According to transition-state theory on r²SCAN+rVV10, the reaction O-SiMe2(OMe)* + O3 → O-SiMe(OMe)(OOOMe)* (oxidant's insertion; following O-H* + SiMe2(OMe)2 → O-SiMe2(OMe)* + MeOH; the grafted Si is bonded to one O of the surface) on α-cristobalite SiO2(101) with 4.9 single silanols per nm² (1.63 nm² cell) (remark: not checked against measurements; a lower path may exist; one determinant describes ozone poorly) has a lg(r/s⁻¹) per free surface site, gas → TS, 1 Torr, 100 °C of -7.5, a lg(r/s⁻¹) per free surface site, gas → TS, 1 Torr, 200 °C of -5.5, a lg(r/s⁻¹) per free surface site, gas → TS, 1 Torr, 300 °C of -4.1, a lg(r/s⁻¹) per free surface site, gas → TS, 1 Torr, 400 °C of -3.1, a log10 of the rate coefficient in s⁻¹ for crossing the barrier out of the adsorbed state at 100 °C of -1.1 and a log10 of the rate coefficient in s⁻¹ for crossing the barrier out of the adsorbed state at 200 °C of 1.6.